DD-PBE0 run on interstitial H in amorphous In-Ga-Zn oxide (In:Ga:Zn = 3:2:1), mean over sites (remark: a learned potential made the glass; not checked against measurements; only 14 of 32 sites gave a value; in r2SCAN it would probably ionise first at some sites; a larger cell would probably lower r2SCAN's barrier at some sites) finished: lowest single-hop barrier (charge -1, from H on metal to a hydroxyl) = 0.96 eV
HSE06 run on one H atom captured by and sitting in an O vacancy of amorphous InGaZnO4, mean over 4 sites with 1 In + 1 Ga + 2 Zn around the site (remark: a learned potential made the glass; not checked against measurements; in r2SCAN it would probably ionise first at some sites) finished: lowest single-hop barrier (charge +1, from H on metal to a hydroxyl) = 1.58 eV
r2SCAN run on amorphous In-Zn-O (In:Zn = 1:2) containing one interstitial H2 molecule, averaged over sites neighbouring voids (remark: a learned potential made the glass; not checked against measurements) finished: lowest single-hop barrier (charge 0, from H2 to one H on metal and a hydroxyl) = 0.38 eV, lowest single-hop barrier (charge 0, H2 moves to another place) = 1.11 eV
HSE06 run on oxygen vacancy in amorphous In–Ga–Zn–O (In:Ga:Zn = 2:3:1), averaged over 4 sites whose O site has 2 Ga and 1 Zn neighbours (remark: a learned potential made the glass; not checked against measurements) finished: lowest single-hop barrier (charge +2, the vacancy moves) = 0.78 eV
DD-PBE0 run on interstitial H in amorphous In-Ga oxide (In:Ga = 1:2), mean over sites (remark: a learned potential made the glass; not checked against measurements; in r2SCAN it would probably ionise first at some sites; a larger cell would probably lower r2SCAN's barrier at most sites) finished: lowest single-hop barrier (charge -1, from H on metal to a hydroxyl) = 1.33 eV
HISS run on interstitial H in amorphous Ga2O3, mean over sites (remark: a learned potential made the glass; not checked against measurements) finished: lowest single-hop barrier (charge +1, the proton moves to another O) = 0.72 eV, lowest single-hop barrier (charge -1, from H on metal to a hydroxyl) = 1.59 eV
HSE06 run on one H substituting for O in amorphous In-Ga-Zn oxide (In:Ga:Zn = 2:1:1), mean over 4 sites with 3×In + 1×Zn around each (remark: a learned potential made the glass; not checked against measurements) finished: lowest single-hop barrier (charge +1, from H on metal to a hydroxyl) = 1.19 eV
HSE06 run on one H substituting for O in amorphous In-Ga-Zn oxide (In:Ga:Zn = 2:1:2), averaged across sites (remark: a learned potential made the glass; not checked against measurements; in r2SCAN it would probably ionise first at some sites) finished: lowest single-hop barrier (charge +1, from H on metal to a hydroxyl) = 1.27 eV
HSE06 run on V_O+H complex in a-InGaO with In:Ga = 1:1, mean over 5 sites with 3×In + 1×Ga around each (remark: a learned potential made the glass; not checked against measurements; in r2SCAN it would probably ionise first at some sites) finished: lowest single-hop barrier (charge +1, from H on metal to a hydroxyl) = 1.03 eV
HSE06 run on oxygen vacancy in amorphous In–Ga–Zn–O (In:Ga:Zn = 4:2:3), averaged across sites (remark: a learned potential made the glass; not checked against measurements) finished: lowest single-hop barrier (charge +2, the vacancy moves) = 0.59 eV
HSE06 (relaxed in HSE06) run on O vacancy occupied by two H in amorphous In-Ga-Zn oxide with In:Ga:Zn = 4:1:1, averaged across sites (remark: a learned potential made the glass; not checked against measurements; in r2SCAN it would probably ionise first at some sites) finished: lowest single-hop barrier (charge 0, H moves among the metals) = 0.91 eV
HSE06 run on H_i in a-Ga-Zn-O (Ga:Zn = 2:1), mean over 6 sites with 1×Ga + 1×Zn around each (remark: a learned potential made the glass; not checked against measurements) finished: lowest single-hop barrier (charge -1, from H on metal to a hydroxyl) = 1.37 eV